| crystal | space group | functional | remark | result |
|---|---|---|---|---|
| LiRbKAs | F-43m, cubic | PBEsol | without LO-TO splitting | maximum zone-center phonon frequency (no LO-TO splitting) 150 cm^-1 |
| In7As2Bi5 | R3m | PET-MAD-S 1.6 (machine-learned potential) | - | ΔH_f -0.14 eV per atom |